Simulation summary

With HSE06 hybrid DFT, we obtain for the Be–Mn complex (Be<sub>Ga</sub>–Mn<sub>Ga</sub>) in gallium nitride (charge +1, spin 1, about Cs symmetry, nucleus: Ga with 4 N at 1.93 to 2.02 Å, 3.2 Å from the atom with the most spin, mean of 2 alike) (remark: the isotropic part lacks core polarization) an isotropic ⁶⁹Ga hyperfine coupling a of 27.5 MHz and an axial ⁶⁹Ga hyperfine coupling b (A∥ = a + 2b) of 1.62 MHz.
Calculations on the Si–H complex (Si<sub>Ga</sub>–H<sub>i</sub>) in gallium arsenide (charge +1, spin 1/2, about C3v symmetry, nucleus: Ga with 4 As at 2.43 to 2.45 Å, 2.43 Å from the atom with the most spin, mean of 3 alike) with PBEsol on HSE06 geometries (remark: this charge is never the stable one; the isotropic part lacks core polarization) yield an isotropic ⁶⁹Ga hyperfine coupling a of -26.0 MHz and an axial ⁶⁹Ga hyperfine coupling b (A∥ = a + 2b) of -0.66 MHz.
With PBEsol on HSE06 geometries, we obtain for Cl on O's site next to Zn on Ga's site in beta-Ga2O3 (space group C2/m) (charge +1, spin 1/2, on the Ga site with 4 O at a mean 1.84 Å and the O site with 3 Ga at a mean 1.91 Å, about C1 symmetry, nucleus: Ga with 6 O at 1.92 to 2.08 Å, 2.01 Å from the atom with the most spin) (remark: the isotropic part lacks core polarization) an isotropic ⁶⁹Ga hyperfine coupling a of -42.6 MHz and an axial ⁶⁹Ga hyperfine coupling b (A∥ = a + 2b) of -0.13 MHz.
Calculations on the Zn–vacancy complex (Zn<sub>Ga</sub>–V<sub>P</sub>) in gallium phosphide (charge +1, spin 1/2, about C3v symmetry, nucleus: Ga with 4 P at 2.36 to 2.39 Å, 3.68 Å from the atom with the most spin, mean of 6 alike) with DD-PBE0 on HSE06 geometries (remark: this charge is never the stable one; the isotropic part lacks core polarization) yield an isotropic ⁶⁹Ga hyperfine coupling a of 31.5 MHz and an axial ⁶⁹Ga hyperfine coupling b (A∥ = a + 2b) of 1.75 MHz.